Relaxed structures from a DFT study of Y on W's site at the 1/2⟨111⟩ 71° mixed dislocation in W (Im-3m)

They can include metastable forms and reference structures, such as a clean host or a free molecule. Learned potentials proposed many of the starting structures, and made any amorphous part.

The defect in the dipole's cell (W608Y), relaxed in PBEsol with the first 420 atoms held:
609
Lattice="37.532 0 -0.4553 1.2473 31.2353 0.4388 0 0 8.1959" pbc="T T T"
W 36.922 8.81 -0.157
W 33.022 10.916 -0.154
W 36.726 13.341 -0.213
W 33.29 2.059 -0.055
W 29.279 4.149 -0.1
W 21.42 4.219 -0.142
W 37.208 4.397 -0.07
W 25.363 6.362 -0.116
W 33.159 6.452 -0.11
W 17.566 6.561 -0.118
W 29.231 8.595 -0.12
W 21.526 8.669 -0.101
W 25.385 10.83 -0.106
W 17.797 11.057 -0.054
W 29.192 13.066 -0.135
W 21.614 13.177 -0.065
W 37.399 0.061 0.01
W 13.908 8.953 -0.039
W 6.756 9.249 0.12
W 10.371 11.446 0.058
W 6.653 13.708 0.131
W 2.994 11.273 0.212
W 3.523 6.744 0.343
W 3.838 2.419 0.469
W 7.911 0.322 0.568
W 7.907 4.784 0.565
W 15.943 0.062 0.672
W 11.978 2.424 0.666
W 35.546 11.012 0.735
W 35.432 15.554 0.689
W 24.043 4.155 0.781
W 31.907 4.207 0.823
W 16.131 4.413 0.751
W 27.957 6.356 0.797
W 20.171 6.474 0.792
W 35.771 6.537 0.798
W 12.288 6.76 0.789
W 24.091 8.611 0.802
W 31.803 8.641 0.783
W 16.423 8.842 0.838
W 27.934 10.818 0.79
W 20.313 10.959 0.836
W 24.13 13.098 0.822
W 31.718 13.124 0.751
W 35.968 2.169 0.872
W 12.826 11.303 0.92
W 16.62 13.393 0.892
W 16.709 17.959 0.935
W 9.076 9.259 1.008
W 9.16 13.718 0.997
W 12.926 15.843 0.955
W 9.161 18.182 1.005
W 5.337 20.39 1.029
W 12.977 20.359 0.983
W 1.452 22.523 1.033
W 9.16 22.655 1.008
W 13.052 24.835 1.013
W 5.264 24.85 1.003
W 1.271 26.945 0.972
W 9.16 27.111 1.008
W 5.193 29.272 0.968
W 13.122 29.267 1.047
W 5.451 11.428 1.072
W 1.678 13.475 1.123
W 5.385 15.907 1.051
W 1.591 18.018 1.079
W 1.912 8.925 1.174
W 2.36 4.516 1.311
W 6.277 6.861 1.318
W 2.561 0.18 1.399
W 6.558 2.53 1.437
W 37.383 29.07 1.386
W 10.575 0.283 1.526
W 37.806 20.226 1.523
W 37.581 24.701 1.46
W 14.682 2.297 1.61
W 10.719 4.663 1.593
W 34.229 13.221 1.635
W 37.92 15.684 1.569
W 26.66 4.128 1.707
W 18.784 4.309 1.671
W 34.549 4.293 1.742
W 22.768 6.404 1.702
W 30.556 6.389 1.712
W 14.949 6.658 1.708
W 26.66 8.584 1.707
W 18.968 8.748 1.732
W 34.368 8.715 1.682
W 30.483 10.849 1.685
W 22.843 10.88 1.731
W 26.659 13.057 1.709
W 11.452 9.096 1.848
W 15.3 11.17 1.795
W 19.111 13.28 1.779
W 15.421 15.735 1.838
W 7.911 11.514 1.931
W 11.654 13.638 1.864
W 7.902 15.95 1.929
W 11.69 18.141 1.892
W 15.507 20.279 1.878
W 7.886 20.421 1.924
W 4.017 22.598 1.932
W 11.729 22.629 1.912
W 7.863 24.883 1.917
W 3.912 27.032 1.891
W 11.777 27.084 1.933
W 7.839 29.327 1.903
W 4.376 9.074 2.019
W 4.16 13.613 1.998
W 4.102 18.114 1.963
W 15.78 29.173 1.978
W 0.517 11.131 2.072
W 0.861 6.637 2.158
W 35.952 31.177 2.249
W 5.245 0.282 2.342
W 1.129 2.289 2.257
W 5.096 4.655 2.27
W 9.261 2.533 2.429
W 13.256 0.18 2.469
W 17.369 2.176 2.541
W 9.531 6.867 2.54
W 36.726 13.341 2.519
W 32.94 15.429 2.542
W 36.627 17.897 2.471
W 29.279 4.149 2.632
W 21.42 4.219 2.59
W 13.451 4.529 2.555
W 25.363 6.362 2.616
W 33.159 6.452 2.622
W 17.566 6.561 2.614
W 29.231 8.595 2.612
W 21.526 8.669 2.631
W 36.922 8.81 2.575
W 25.385 10.83 2.626
W 33.022 10.916 2.578
W 29.192 13.066 2.597
W 37.399 0.061 2.742
W 33.29 2.059 2.677
W 37.208 4.397 2.662
W 13.908 8.953 2.693
W 17.797 11.057 2.678
W 21.614 13.177 2.667
W 14.137 13.515 2.74
W 17.91 15.619 2.723
W 10.371 11.446 2.79
W 10.42 15.925 2.807
W 14.206 18.062 2.78
W 6.628 18.173 2.849
W 10.435 20.409 2.82
W 6.588 22.644 2.835
W 14.294 22.57 2.815
W 2.66 24.786 2.824
W 10.456 24.877 2.831
W 6.541 27.09 2.815
W 2.529 29.18 2.769
W 10.478 29.326 2.844
W 6.756 9.249 2.852
W 2.994 11.273 2.944
W 6.653 13.708 2.863
W 2.88 15.809 2.904
W 2.798 20.323 2.869
W 14.401 27.02 2.856
W 3.523 6.744 3.075
W 3.838 2.419 3.201
W 7.911 0.322 3.3
W 7.907 4.784 3.297
W 15.943 0.062 3.404
W 11.978 2.424 3.398
W 35.432 15.554 3.421
W 24.043 4.155 3.513
W 16.131 4.413 3.483
W 27.957 6.356 3.529
W 20.171 6.474 3.524
W 35.771 6.537 3.53
W 12.288 6.76 3.521
W 24.091 8.611 3.534
W 31.803 8.641 3.515
W 27.934 10.818 3.522
W 35.546 11.012 3.467
W 31.718 13.124 3.483
W 35.968 2.169 3.604
W 31.907 4.207 3.555
W 16.423 8.842 3.57
W 20.313 10.959 3.568
W 24.13 13.098 3.554
W 16.62 13.393 3.624
W 9.076 9.259 3.741
W 12.826 11.303 3.652
W 9.16 13.718 3.729
W 12.926 15.843 3.687
W 16.709 17.959 3.667
W 9.161 18.182 3.737
W 12.977 20.359 3.715
W 9.16 22.655 3.74
W 13.052 24.835 3.745
W 5.264 24.85 3.735
W 1.271 26.945 3.704
W 9.16 27.111 3.74
W 5.193 29.272 3.7
W 5.451 11.428 3.804
W 5.385 15.907 3.783
W 1.591 18.018 3.811
W 5.337 20.39 3.761
W 1.452 22.523 3.765
W 13.122 29.267 3.779
W 1.912 8.925 3.906
W 1.678 13.475 3.855
W 2.36 4.516 4.043
W 6.277 6.861 4.05
W 2.561 0.18 4.131
W 37.383 29.07 4.118
W 6.558 2.53 4.169
W 37.581 24.701 4.192
W 10.576 0.283 4.258
W 14.682 2.297 4.342
W 10.719 4.663 4.325
W 37.92 15.684 4.301
W 37.806 20.226 4.255
W 26.66 4.128 4.439
W 18.784 4.309 4.403
W 22.768 6.404 4.434
W 30.556 6.389 4.444
W 14.949 6.658 4.44
W 26.66 8.584 4.439
W 34.368 8.715 4.414
W 30.483 10.849 4.417
W 26.659 13.057 4.441
W 34.229 13.221 4.367
W 34.549 4.293 4.474
W 18.968 8.748 4.464
W 22.843 10.88 4.463
W 15.3 11.17 4.526
W 19.111 13.28 4.511
W 11.452 9.096 4.58
W 11.655 13.638 4.596
W 15.421 15.735 4.57
W 11.69 18.141 4.624
W 15.507 20.279 4.61
W 11.729 22.629 4.644
W 7.863 24.883 4.649
W 3.912 27.032 4.623
W 7.839 29.327 4.635
W 7.911 11.514 4.663
W 4.16 13.613 4.73
W 7.902 15.95 4.661
W 4.102 18.114 4.695
W 7.886 20.421 4.656
W 4.017 22.598 4.664
W 11.777 27.084 4.665
W 15.78 29.173 4.71
W 4.376 9.074 4.751
W 0.517 11.131 4.804
W 0.861 6.637 4.89
W 1.129 2.289 4.989
W 5.096 4.655 5.002
W 35.952 31.177 4.981
W 5.245 0.282 5.074
W 13.256 0.18 5.201
W 9.261 2.533 5.161
W 36.627 17.897 5.203
W 17.369 2.176 5.273
W 21.42 4.219 5.322
W 13.451 4.529 5.287
W 25.363 6.362 5.348
W 17.566 6.561 5.346
W 9.53 6.866 5.272
W 29.231 8.595 5.344
W 36.922 8.81 5.307
W 33.022 10.916 5.31
W 29.192 13.066 5.329
W 36.726 13.341 5.251
W 32.94 15.429 5.274
W 33.29 2.059 5.409
W 29.279 4.149 5.364
W 37.207 4.397 5.394
W 33.159 6.452 5.354
W 21.526 8.669 5.363
W 13.908 8.953 5.425
W 25.385 10.83 5.358
W 17.797 11.057 5.41
W 21.614 13.177 5.399
W 37.399 0.061 5.474
W 10.371 11.446 5.522
W 14.137 13.515 5.472
W 17.91 15.619 5.455
W 10.42 15.925 5.539
W 14.206 18.062 5.511
W 14.294 22.57 5.547
W 6.541 27.09 5.547
W 2.529 29.18 5.501
W 6.756 9.249 5.584
W 6.653 13.708 5.595
W 2.88 15.809 5.636
W 6.628 18.173 5.581
W 2.798 20.323 5.601
W 10.435 20.409 5.552
W 6.588 22.644 5.567
W 2.66 24.786 5.556
W 10.456 24.877 5.563
W 14.401 27.02 5.588
W 10.478 29.326 5.576
W 2.994 11.273 5.676
W 3.523 6.744 5.807
W 3.838 2.419 5.933
W 7.911 0.322 6.032
W 7.907 4.784 6.029
W 15.943 0.062 6.136
W 11.978 2.424 6.13
W 24.043 4.155 6.245
W 16.131 4.413 6.215
W 31.803 8.641 6.246
W 35.546 11.012 6.199
W 31.718 13.124 6.215
W 35.432 15.554 6.153
W 35.968 2.169 6.336
W 31.907 4.207 6.287
W 27.957 6.356 6.261
W 20.171 6.474 6.256
W 35.771 6.537 6.262
W 12.288 6.76 6.253
W 24.091 8.611 6.266
W 16.423 8.842 6.302
W 27.934 10.818 6.254
W 20.313 10.959 6.3
W 24.13 13.098 6.286
W 12.826 11.303 6.384
W 16.62 13.393 6.356
W 12.926 15.843 6.419
W 16.709 17.959 6.399
W 12.977 20.359 6.447
W 1.271 26.945 6.436
W 5.193 29.272 6.432
W 9.076 9.26 6.472
W 5.451 11.428 6.536
W 9.16 13.718 6.46
W 5.385 15.907 6.515
W 1.591 18.018 6.543
W 9.161 18.182 6.469
W 5.337 20.39 6.493
W 1.452 22.523 6.497
W 9.16 22.655 6.472
W 13.052 24.835 6.477
W 5.264 24.85 6.467
W 9.16 27.111 6.472
W 13.122 29.267 6.511
W 1.912 8.925 6.638
W 1.678 13.475 6.587
W 2.36 4.516 6.775
W 6.277 6.861 6.782
W 2.561 0.18 6.863
W 6.558 2.53 6.901
W 37.581 24.701 6.924
W 37.383 29.07 6.85
W 10.575 0.283 6.99
W 37.92 15.684 7.033
W 37.806 20.226 6.987
W 14.682 2.297 7.074
W 18.784 4.309 7.135
W 10.719 4.663 7.057
W 34.368 8.715 7.146
W 30.483 10.849 7.149
W 34.229 13.221 7.099
W 26.66 4.128 7.171
W 34.549 4.293 7.206
W 22.768 6.404 7.166
W 30.556 6.389 7.176
W 14.949 6.658 7.172
W 26.66 8.584 7.171
W 18.968 8.748 7.196
W 22.843 10.88 7.195
W 26.659 13.057 7.173
W 19.111 13.28 7.243
W 11.452 9.096 7.312
W 15.3 11.17 7.259
W 11.654 13.638 7.328
W 15.421 15.735 7.302
W 15.507 20.279 7.342
W 7.911 11.514 7.395
W 7.902 15.95 7.393
W 4.102 18.114 7.427
W 11.69 18.141 7.356
W 7.886 20.421 7.388
W 4.017 22.598 7.396
W 11.729 22.629 7.376
W 7.863 24.883 7.381
W 3.912 27.032 7.355
W 11.777 27.084 7.397
W 15.78 29.173 7.442
W 7.839 29.327 7.367
W 4.376 9.074 7.483
W 0.517 11.131 7.536
W 4.16 13.613 7.462
W 0.861 6.637 7.622
W 1.129 2.289 7.721
W 5.096 4.655 7.734
W 35.952 31.177 7.713
W 5.245 0.282 7.806
W 13.256 0.18 7.933
W 9.261 2.532 7.893
W 36.627 17.897 7.935
W 17.369 2.176 8.005
W 13.451 4.529 8.019
W 9.531 6.866 8.004
W 32.94 15.429 8.006
W 14.137 13.515 8.204
W 17.91 15.619 8.187
W 14.206 18.062 8.244
W 2.529 29.18 8.234
W 10.42 15.925 8.271
W 6.628 18.173 8.313
W 2.798 20.323 8.333
W 10.435 20.409 8.284
W 6.588 22.644 8.299
W 14.294 22.57 8.279
W 2.66 24.786 8.288
W 10.456 24.877 8.295
W 14.401 27.02 8.32
W 6.541 27.09 8.279
W 10.478 29.326 8.308
W 2.88 15.809 8.368
W 25.342 1.915 -0.127
Y 26.532 24.319 0.201
W 22.365 26.707 0.159
W 22.565 31.058 0.248
W 26.568 28.714 0.298
W 30.584 30.968 0.375
W 30.77 26.608 0.461
W 34.7 28.955 0.46
W 35.3 20.108 0.639
W 34.969 24.601 0.556
W 20.04 2.066 0.736
W 31.66 17.631 0.714
W 31.431 22.176 0.675
W 27.981 1.916 0.814
W 27.921 15.283 0.782
W 24.157 17.58 0.849
W 27.909 19.698 0.779
W 20.396 15.5 0.875
W 20.511 20.063 0.918
W 24.337 22.113 0.869
W 16.849 22.491 0.982
W 20.862 24.579 1.012
W 17.036 26.931 1.043
W 21.138 28.942 1.103
W 25.081 26.617 1.153
W 25.247 30.955 1.191
W 29.294 28.738 1.301
W 33.266 31.067 1.318
W 29.634 24.397 1.423
W 33.479 26.731 1.408
W 33.903 22.316 1.533
W 34.141 17.765 1.589
W 30.36 19.825 1.635
W 22.699 1.972 1.668
W 30.629 1.972 1.748
W 30.438 15.331 1.661
W 26.659 17.503 1.714
W 26.689 21.872 1.731
W 22.89 15.387 1.757
W 19.196 17.843 1.821
W 22.983 19.923 1.793
W 19.389 22.396 1.877
W 23.527 24.477 1.926
W 15.649 24.766 1.923
W 19.686 26.826 1.963
W 23.844 28.81 2.046
W 19.876 31.178 2.042
W 27.968 26.491 2.192
W 27.915 30.923 2.154
W 36.15 26.843 2.33
W 32.001 28.836 2.256
W 36.43 22.427 2.414
W 32.32 24.501 2.373
W 32.82 19.973 2.497
W 25.341 1.914 2.605
W 25.4 15.304 2.639
W 29.17 17.525 2.577
W 29.03 22.022 2.572
W 21.675 17.715 2.705
W 25.434 19.751 2.655
W 18.02 20.182 2.768
W 21.896 22.281 2.759
W 18.249 24.678 2.832
W 22.359 26.708 2.894
W 18.452 29.063 2.905
W 26.302 24.377 3.013
W 26.576 28.715 3.033
W 22.563 31.062 2.979
W 30.585 30.97 3.11
W 30.763 26.609 3.198
W 34.699 28.956 3.192
W 34.967 24.602 3.287
W 31.661 17.632 3.444
W 35.3 20.109 3.371
W 31.424 22.176 3.409
W 27.981 1.917 3.545
W 20.041 2.065 3.468
W 27.921 15.282 3.514
W 27.911 19.703 3.512
W 20.397 15.5 3.607
W 24.156 17.579 3.579
W 20.511 20.064 3.649
W 24.345 22.13 3.605
W 16.849 22.491 3.714
W 20.865 24.58 3.742
W 17.035 26.931 3.775
W 21.137 28.946 3.833
W 25.096 26.595 3.863
W 25.244 30.957 3.922
W 29.279 28.722 4.028
W 33.268 31.068 4.049
W 29.597 24.394 4.15
W 33.478 26.731 4.138
W 34.141 17.766 4.321
W 33.904 22.315 4.264
W 22.699 1.972 4.401
W 30.438 15.331 4.393
W 26.66 17.503 4.446
W 30.361 19.824 4.366
W 26.72 21.91 4.43
W 30.629 1.972 4.481
W 22.89 15.387 4.489
W 22.982 19.922 4.523
W 19.196 17.843 4.553
W 19.389 22.396 4.609
W 23.512 24.476 4.658
W 15.649 24.766 4.655
W 19.686 26.826 4.697
W 23.843 28.815 4.781
W 19.876 31.178 4.775
W 27.943 26.458 4.902
W 27.917 30.92 4.888
W 31.999 28.84 4.988
W 36.43 22.426 5.146
W 32.324 24.499 5.1
W 36.151 26.843 5.063
W 32.822 19.971 5.229
W 25.343 1.913 5.336
W 29.171 17.521 5.309
W 29.044 22.016 5.318
W 25.399 15.304 5.37
W 21.675 17.714 5.436
W 25.427 19.749 5.375
W 18.02 20.182 5.5
W 21.903 22.277 5.485
W 26.279 24.32 5.545
W 18.25 24.678 5.564
W 22.363 26.716 5.62
W 18.452 29.063 5.637
W 22.564 31.06 5.71
W 26.562 28.713 5.755
W 30.588 30.977 5.838
W 30.773 26.605 5.915
W 34.7 28.955 5.923
W 34.971 24.601 6.019
W 35.301 20.108 6.103
W 31.435 22.173 6.144
W 20.041 2.065 6.201
W 27.92 15.282 6.246
W 31.66 17.631 6.177
W 27.908 19.703 6.24
W 27.981 1.918 6.278
W 20.397 15.5 6.339
W 24.157 17.58 6.311
W 24.35 22.132 6.337
W 20.511 20.064 6.382
W 16.849 22.491 6.446
W 20.87 24.581 6.474
W 17.035 26.931 6.508
W 25.1 26.566 6.587
W 21.138 28.944 6.566
W 25.247 30.956 6.655
W 29.286 28.724 6.757
W 33.268 31.068 6.783
W 29.632 24.395 6.88
W 33.479 26.73 6.871
W 33.908 22.314 6.996
W 22.698 1.971 7.132
W 30.438 15.33 7.126
W 34.141 17.766 7.053
W 30.361 19.82 7.099
W 26.721 21.844 7.132
W 30.63 1.974 7.213
W 22.89 15.387 7.222
W 26.658 17.502 7.177
W 19.196 17.842 7.285
W 22.98 19.919 7.253
W 19.39 22.396 7.339
W 23.495 24.467 7.381
W 15.648 24.766 7.387
W 19.688 26.826 7.428
W 23.841 28.817 7.508
W 19.877 31.177 7.507
W 28.038 26.57 7.608
W 27.914 30.922 7.619
W 32.002 28.837 7.717
W 32.332 24.499 7.834
W 36.151 26.843 7.795
W 36.43 22.427 7.879
W 29.169 17.525 8.04
W 32.821 19.971 7.962
W 29.034 22.008 8.045
W 25.399 15.304 8.102
W 25.428 19.744 8.114
W 21.676 17.715 8.169
W 18.02 20.182 8.232
W 21.895 22.275 8.219
W 18.252 24.678 8.294
W 18.451 29.063 8.369
